First-principles data

We ran r2SCAN ΔSCF on a Ga atom (neighbours O at 1.83, 1.83 and 1.86 Å; H at 1.67 Å; nearest metal In at 3.02 Å; 1.67 Å from the defect) at an O vacancy holding one H (charge +1; as H on metal; the missing O was bonded to 2 In, 1 Ga and 1 Zn; nearest metals Ga at 1.7 Å, Zn at 2.0 Å, In at 2.6 Å, In at 2.9 Å and Ga at 3.2 Å) in InGaZnO$_{4}$ (amorphous, low density, 5.53 g/cm³) (remark: not checked against measurements; a learned potential made the glass; without the cell's charged background, about 0.2 eV higher per unit of positive charge) and found that its Ga 2p chemical shift in binding energy, referenced to the average of all Ga sites in the defect-free film is 0.62 eV.

When a Ga atom (neighbours O at 1.83, 1.89, 2.01 and 2.16 Å; H at 1.58 Å; nearest metal In at 2.90 Å; 1.58 Å from the defect) at an O vacancy holding one H (charge +1; as H on metal; the missing O was bonded to 1 Ga and 3 Zn; nearest metals Ga at 1.7 Å, Zn at 1.9 Å, Zn at 2.5 Å, Zn at 2.6 Å and Zn at 3.2 Å) in non-crystalline In–Ga–Zn oxide with [In]:[Ga]:[Zn] = 1:1:4 is calculated with r2SCAN ΔSCF (remark: not checked against measurements; a learned potential made the glass; includes a lasting rearrangement of the glass; without the cell's charged background, about 0.2 eV higher per unit of positive charge), the Ga 2p chemical shift in binding energy, referenced to the average of all Ga sites in the defect-free film is 0.21 eV.

We ran PBEsol ΔSCF on r2SCAN geometries on a vacancy on the oxygen sublattice (VO) in beta-Ga$_{2}$O$_{3}$ (charge +2, on the Ga site with 4 O at 1.84 to 1.87 Å and the O site with 4 Ga at 1.87 to 2.08 Å, atom: Ga with 5 O at 1.85 to 2.04 Å, 2.2 Å from the defect) (remark: such values missed their lab check, which had only other elements) and found that its gallium 2p core-electron binding energy minus its value at the same site in the defect-free lattice is 0.98 eV and its Ga 2p core-level binding energy shift relative to the average over Ga sites in the perfect crystal is 0.92 eV.

We ran LAK ΔSCF on r2SCAN geometries on a Ga atom (neighbours O at 1.80, 1.84 and 1.93 Å; H at 1.60 Å; nearest metal Zn at 2.95 Å; 1.6 Å from the defect) at interstitial H (charge -1; as H on metal; nearest metals Ga at 1.6 Å, Zn at 1.9 Å, Zn at 2.6 Å, Ga at 2.7 Å and Ga at 3.1 Å) in amorphous In-Ga-Zn oxide (In:Ga:Zn = 1:3:6) (remark: not checked against measurements; a learned potential made the glass; usually not the lowest form at this charge; without the cell's charged background, about 0.2 eV higher per unit of positive charge) and found that its Ga 2p chemical shift in binding energy, referenced to the average of all Ga sites in the defect-free film is -0.26 eV.

When the copper interstitial ($\mathrm{Cu_{i}}$) in zinc blende GaAs (charge +1, atom: Ga with 4 As at 2.44 to 2.50 Å and 1 Cu at 2.87 Å, 2.9 Å from the defect) is calculated with r2SCAN ΔSCF (remark: such values missed their lab check, which had only other elements; one k-point can split like atoms by about 0.3 eV), the Ga 2p core-level shift relative to the perfect crystal is 0.29 eV, the initial-state component of the gallium 2p XPS chemical shift, referenced to the defect-free host is 0.31 eV and the final-state contribution to the Ga 2p core-level shift relative to the perfect crystal is -0.02 eV.